Calculated properties

Compound & Case & Functional & Remark & Core-level In 3d5/2 binding-energy shift (relative to In bonded to 6 O in gaseous In(acac)3) [eV] \\
\hline
OH-terminated amorphous InGaZnO₄ (6.9 OH nm⁻²) & In atom (in C10H14InO4; bonded to 4 O, and to 2 O of the surface) of the adsorbed product of the step O-H* + In(acac)3 → O-In(acac)2* + Hacac, coverage 0.86 × 10¹⁴ cm⁻² & HSE06 ΔSCF on r2SCAN+rVV10 geometries & not checked against measurements; one small patch, and a learned potential made the glass; the surface is metastable, as it has a lower form; the product may have lower forms & -0.25 \\